Task: estimate the r2SCAN+rVV10 with HSE06 band edges result for Te on Sb's site in Ca2Sb2S5 [P21/c] (site 4e at 0.38 0.66 0.95, in the growth that favours it most) (remark: further charges may be stable).
Answer: formation energy with Fermi level at valence band top (charge +1) -0.34 eV, formation energy with Fermi level at valence band top (charge 0) 0.91 eV, formation energy with Fermi level at valence band top (charge -1) 2.03 eV, formation energy with Fermi level at valence band top (charge -2) 3.72 eV and formation energy with Fermi level at valence band top (charge -3) 5.11 eV

Task: estimate the r2SCAN+rVV10 result for LiSn2BrCl4 [C2/m].
Answer: energy above hull 35 meV/atom, cohesive energy 3.25 eV/atom, density 3.98 g/cm³ and formation energy with spin-orbit coupling -1.334 eV/atom

Task: estimate the r2SCAN+rVV10 on a learned potential's paths result for V<sub>Sb</sub> migration in Sb<sub>4</sub>Te<sub>3</sub> [R-3m, no. 166] (path: the easiest).
Answer: migration barrier 1.30 eV

Q: What does HSE06 give for Fe at an interstitial site paired with a Sn substitutional (Fe<sub>i</sub>–Sn<sub>Si</sub>) in c-elemental silicon?
A: The transition level above valence band (+1/0) is 0.86 eV and the transition level below conduction band (+1/0) is 0.28 eV.

Q: What does r2SCAN give for an ordered Mg<sub>0.5</sub>Cd<sub>0.25</sub>Zn<sub>0.25</sub>S(110) slab [I-42m, no. 121] (top layer CdZnS<sub>2</sub>, then S, from the bulk band edges)?
A: The electron affinity is 3.92 eV.

Q: What does r2SCAN give for Y on Ca's site next to interstitial H in CaF2 [Fm-3m] (remark: Y_Ca–H_i(+2) is lower with its parts further apart)?
A: The metastable transition level above valence band (+2/+1) is 4.43 eV.

Q: What does HSE06 give for C vacancy in 4H-SiC [P63mc] (site 2a at 0 0 0.19) (remark: further charges may be stable)?
A: The zero phonon line (hole capture at charge +1) is 1.66 eV, the relaxation energy (hole capture at charge +1) is 0.62 eV, the mean phonon energy (hole capture at charge +1) is 60 meV, the lower bound on the Huang Rhys factor (hole capture at charge +1) is 10.3, the classical barrier to nonradiative capture (hole capture at charge +1) is 0.44 eV and the emission peak if radiative (hole capture at charge +1) is 1.04 eV.

Q: What does r2SCAN+rVV10 give for a random substitutional alloy of Al<sub>0.125</sub>B<sub>0.875</sub>N [P6<sub>3</sub>/mmc, no. 194] (remark: The cell didn't keep the structure that is given, since its atoms moved up to 1.1 Å from their sites, so its values are those of a distorted form)?
A: The volume is 9.3 Å³/atom.

Q: What does HSE06 give for a CaV<sub>2</sub>O<sub>4</sub>(010) slab [P2<sub>1</sub>/c, no. 14] (top layer O, then O and Ca, from the bulk band edges)?
A: The electron affinity is 2.47 eV.

Q: What does r2SCAN with HSE06 band edges give for Sr at the Ag position (SrAg) in 2H-silver aluminium oxide (remark: further charges may be stable)?
A: The transition level above valence band (+1/0) is 2.77 eV and the transition level below conduction band (+1/0) is 0.07 eV.

Task: estimate the r2SCAN with HSE06 band edges result for an Al substitutional (AlGe) in hexagonal-diamond germanium [P6<sub>3</sub>/mmc, no. 194] (defect formation energy minimized over growth conditions).
Answer: formation energy with Fermi level at valence band top (charge 0) 0.10 eV and formation energy with Fermi level at valence band top (charge -1) 0.12 eV

Q: What does r2SCAN give for a random alloy of Fe0.75Al0.25Pt3 [Pm-3m]?
A: The formation energy is -0.40 eV/atom.

Q: What does r2SCAN give for a random substitutional alloy of MnGa<sub>0.75</sub>Ir<sub>0.25</sub> [P4/mmm, no. 123]?
A: The mean nearest neighbour distances (Mn–Ir) is 2.70 Å, the mean nearest neighbour distances (Mn–Ga) is 2.70 Å, the mean nearest neighbour distances (Ir–Ir) is 2.82 Å, the mean nearest neighbour distances (Ir–Ga) is 2.73 Å and the mean nearest neighbour distances (Ga–Ga) is 2.83 Å.

Q: What does r2SCAN give for a Zr<sub>10</sub>Al<sub>6</sub>O(10-10) slab [P-31m, no. 162] (top layer 2 Al, then 2 Zr)?
A: The surface energy is 1.77 J/m2.

Q: What does r2SCAN with HSE06 band edges give for Sr vacancy in Sr3GeO5 [P4/ncc] (site 8f at 0.06 0.94 0.25, in the growth that favours it most)?
A: The formation energy with Fermi level in mid gap is 0.58 eV.

Task: estimate the r2SCAN with HSE06 band edges result for Cu on Pt's site in BiCuPtS3 [P212121] (in the growth that favours it most) (remark: further charges may be stable).
Answer: formation energy with Fermi level in mid gap 0.33 eV

Task: estimate the r2SCAN+rVV10 result for a random substitutional alloy of Zn<sub>0.5</sub>Cd<sub>0.5</sub>SnAs<sub>2</sub> [I-42d, no. 122].
Answer: volume 26.4 Å³/atom

Q: What does r2SCAN+rVV10 give for an ordered SrSn<sub>0.5</sub>Ge<sub>0.5</sub>Te<sub>2</sub>(10-1) slab [P2/m, no. 10] (top layer Te, then SrSn, from the bulk band edges)?
A: The ionization energy is 4.08 eV.

Q: What does PBE0 give for Mg at the Si position paired with C at the Si position (MgSi–CSi) in β-trisilicon tetranitride (remark: the host may rearrange around C_Si–Mg_Si(+1))?
A: The transition level above valence band (+1/0) is 0.96 eV.

Q: What does r2SCAN give for Y at the Al position paired with Cl at the O position (YAl–ClO) in sapphire (aluminium oxide) (remark: the host may rearrange around Cl_O–Y_Al(-1); the host may rearrange around Cl_O(-1))?
A: The binding energy (positive if they attract) (Cl_O(-1) + Y_Al(0) → Cl_O–Y_Al(-1)) is 0.31 eV.

Task: estimate the HSE06 result for Mg at the Zr position paired with La at the Zr position (MgZr–LaZr) in baddeleyite (zirconium oxide) (remark: the host may rearrange around La_Zr–Mg_Zr(0)).
Answer: binding energy (positive if they attract) (La_Zr(0) + Mg_Zr(0) → La_Zr–Mg_Zr(0)) 1.07 eV

Task: estimate the r2SCAN+rVV10 with HSE06 band edges result for interstitial H in SbAs3Se6 [P21/m] (in the growth that favours it most).
Answer: formation energy with Fermi level in mid gap 1.12 eV

Task: estimate the r2SCAN result for a Zr<sub>2</sub>InN(10-14) slab [R-3m, no. 166] (top layer Zr, then InN).
Answer: tensile surface stress averaged over directions 2.5 N/m

Task: estimate the r2SCAN+rVV10 result for a neutral Ga vacancy (VGa) in AgCd<sub>2</sub>GaTe<sub>4</sub> [I-42m, no. 121] (in the gallium-rich limit).
Answer: unrelaxed formation energy 3.55 eV

Task: estimate the r2SCAN with HSE06 band edges result for F at the O position (FO) in TiSn<sub>7</sub>O<sub>16</sub> [Immm, no. 71] (at fractional coordinates (0, 0.19, 0.12), position 8l) (remark: further charges may be stable).
Answer: unpaired electrons (charge +1) 0.00 and unpaired electrons (charge 0) 1

Q: What does r2SCAN+rVV10 with HSE06 band edges give for Mg at the In position (MgIn) in BiInTeS<sub>2</sub> [P2<sub>1</sub>/m, no. 11]?
A: The transition level above valence band (+1/0) is 0.12 eV, the transition level below conduction band (+1/0) is 1.49 eV, the transition level above valence band (0/-1) is 0.23 eV and the transition level below conduction band (0/-1) is 1.38 eV.

Q: What does r2SCAN give for a Ca<sub>2</sub>FePtO<sub>6</sub>(10-1) slab [P2<sub>1</sub>/c, no. 14] (top layer 2 O, then O)?
A: The work function is 5.57 eV.

Q: What does r2SCAN+rVV10 give for a neutral N vacancy (VN) in antiperovskite La<sub>3</sub>InN (in the nitrogen-rich limit)?
A: The formation energy is 4.23 eV.

Task: estimate the r2SCAN+rVV10 with HSE06 band edges result for N on Sb's site in AlSb [F-43m] (in the growth that favours it most).
Answer: formation energy with Fermi level at valence band top (charge 0) 3.12 eV, formation energy with Fermi level at valence band top (charge -1) 4.36 eV, formation energy with Fermi level at valence band top (charge -2) 5.94 eV and formation energy with Fermi level at valence band top (charge -3) 8.26 eV

Q: What does r2SCAN give for a CoInTiS<sub>3</sub>(10-1) slab [P2<sub>1</sub>/m, no. 11] (top layer In, then S)?
A: The surface energy is 0.11 J/m2.

Task: estimate the HSE06 result for an ordered Ba<sub>0.5</sub>Sr<sub>0.5</sub>TiO<sub>3</sub>(100) slab [I4mm, no. 107] (top layer half a layer of O, then BaSrTi<sub>2</sub>O<sub>2</sub>, from the bulk band edges).
Answer: ionization energy 6.93 eV

Task: estimate the HSE06 result for an O self-interstitial paired with Ti at the Hf position (O<sub>i</sub>–Ti<sub>Hf</sub>) in o-hafnium dioxide [Pca2<sub>1</sub>, no. 29] (remark: shallow levels aren't counted).
Answer: highest stable charge 2 e